Calculated properties

Ca3Co4Ga2(010) surface in C2/m, monoclinic, 8.2 Å film by PBEsol => density of states within about 0.2 eV of the Fermi level 0.764 states/eV per atom, spin polarisation near the Fermi level -17.05 %, largest spin moment on one atom 1.018 μB
BiScZr2 in Cmcm, orthorhombic by PBEsol => density of states within about 0.2 eV of the Fermi level 0.927 states/eV per atom, shear modulus (Hill average) 33.12 GPa, Young's modulus (Hill average) 87.60 GPa, Poisson's ratio (Hill average) 0.323, longitudinal speed of sound in a polycrystal 4.048 km/s, transverse speed of sound in a polycrystal 2.071 km/s
plutonium ditelluride(101) surface in P4/nmm, tetragonal, 7.8 Å film by r²SCAN => density of states within about 0.2 eV of the Fermi level 1.330 states/eV per atom, spin polarisation near the Fermi level 99.47 %, largest spin moment on one atom 5.255 μB
calcium copper oxychloride(100) surface in I4/mmm, tetragonal, 9.6 Å film by r²SCAN => density of states within about 0.2 eV of the Fermi level 0.147 states/eV per atom
CNb2S MAX phase by PBEsol => density of states within about 0.2 eV of the Fermi level 0.419 states/eV per atom
Au5Cu3(110) surface in P4/mmm, tetragonal, 10.0 Å film by AM05 => density of states within about 0.2 eV of the Fermi level 0.253 states/eV per atom
AgSe5Sn4(100) surface in I4/m, tetragonal, 9.2 Å film by PBEsol => density of states within about 0.2 eV of the Fermi level 0.308 states/eV per atom
Co4Ge6Zr(001) surface in I-42m, tetragonal, 4.3 Å film by PBEsol => density of states within about 0.2 eV of the Fermi level 0.635 states/eV per atom
SrPdAs in P63/mmc, (11-20) surface, 8.5 Å film by r²SCAN => density of states within about 0.2 eV of the Fermi level 0.776 states/eV per atom
FeGaPt3 in C2/c, monoclinic by HSE06 => density of states within about 0.2 eV of the Fermi level 0.288 states/eV per atom, spin polarisation near the Fermi level -22.52 %, largest spin moment on one atom 3.682 μB
GaInLaY in F-43m, cubic by PBEsol => density of states within about 0.2 eV of the Fermi level 0.528 states/eV per atom, mean Fermi velocity 4.201 10⁵ m/s, shear modulus (Hill average) 29.79 GPa, Young's modulus (Hill average) 76.97 GPa, elastic constant C11 80.40 GPa, elastic constant C12 52.17 GPa
MnAl, (100) film, about 8 Å thick (on the ordered crystal's own axes), with In for the outermost Al by r²SCAN => density of states within about 0.2 eV of the Fermi level 0.564 states/eV per atom, spin polarisation near the Fermi level -29.92 %, largest spin moment on one atom 3.715 μB